GaVO₄ (gallium orthovanadate) [Immm]; DFT-r2SCAN; atomic volume: 11 Å³ per atom
TiZr₂MgN₄ [P4₂/mmc]; DFT-r2SCAN; atomic volume: 11 Å³ per atom
AgBO2 [Cc]; DFT-r2SCAN; atomic volume: 14 Å³ per atom
Cu₃La₃Sb₄ [I4̄3d]; DFT-r2SCAN; atomic volume: 24 Å³ per atom